First-principles data

Task: estimate the r2SCAN+rVV10 with HSE06 band edges result for a film of CaH2(100) [Pnma] on CdS(11-20) [P6_3mc].
Answer: VBO (CaH2 relative to CdS) -0.05 eV and CBO (CaH2 relative to CdS) 1.89 eV

Q: What does r2SCAN+rVV10 with HSE06 band edges give for a film of MoSe2(0001) [P6_3/mmc] on LaCuOSe(100) [P4/nmm]?
A: The VBO (MoSe2 relative to LaCuOSe) is -0.68 eV and the CBO (MoSe2 relative to LaCuOSe) is -1.90 eV.

Task: estimate the r2SCAN+rVV10 with HSE06 band edges result for a film of Si3N4(10-10) [P31c] on Na4OI2(001) [I4/mmm].
Answer: VBO (Si3N4 relative to Na4OI2) -0.29 eV and CBO (Si3N4 relative to Na4OI2) 2.13 eV

Task: estimate the r2SCAN+rVV10 with HSE06 band edges result for a film of SnO2(101) [P4_2/mnm] on BeSiN2(100) [Pna2_1].
Answer: VBO (SnO2 relative to BeSiN2) -0.64 eV and CBO (SnO2 relative to BeSiN2) -4.29 eV

Task: estimate the r2SCAN+rVV10 with HSE06 band edges result for a film of CaF2(110) [Fm-3m] on Rb2S(110) [Fm-3m].
Answer: VBO (CaF2 relative to Rb2S) -4.68 eV and CBO (CaF2 relative to Rb2S) 1.85 eV

Q: What does r2SCAN+rVV10 with HSE06 band edges give for a film of PbSe(110) [Fm-3m] on As2Se3(010) [P2_1/c]?
A: The VBO (PbSe relative to As2Se3) is 1.14 eV.

Task: estimate the r2SCAN+rVV10 with HSE06 band edges result for Pnma Sn2S3(101) on I4/mmm Bi2O2Se(103).
Answer: VBO (Sn2S3 relative to Bi2O2Se) 0.67 eV

Q: What does r2SCAN+rVV10 with HSE06 band edges give for a film of PbSe(100) [Fm-3m] on RbCl(100) [Fm-3m]?
A: The VBO (PbSe relative to RbCl) is 3.02 eV.

Task: estimate the r2SCAN+rVV10 with HSE06 band edges result for a film of MgTiO3(0001) [R-3] on MnO2(101) [P4_2/mnm].
Answer: VBO (MgTiO3 relative to MnO2) 0.63 eV and CBO (MgTiO3 relative to MnO2) 4.12 eV

Task: estimate the r2SCAN+rVV10 with HSE06 band edges result for a film of KN3(001) [I4/mcm] on InGaAs2(100) [P-4m2] [zincblende (110)].
Answer: VBO (KN3 relative to InGaAs2) -2.46 eV and CBO (KN3 relative to InGaAs2) 2.51 eV

Task: estimate the r2SCAN+rVV10 with HSE06 band edges result for a film of AgAlSe2(101) [I-42d] on InSe(0001) [P-6m2].
Answer: VBO (AgAlSe2 relative to InSe) -0.26 eV and CBO (AgAlSe2 relative to InSe) 0.95 eV

Task: estimate the r2SCAN+rVV10 result for a film of AlAs(110) [F-43m] on Ga2AsP(100) [P-4m2] [zincblende (110)], fit 3 (remark: this method missed its lab check).
Answer: VBO (AlAs relative to Ga2AsP) -0.33 eV and CBO (AlAs relative to Ga2AsP) -0.05 eV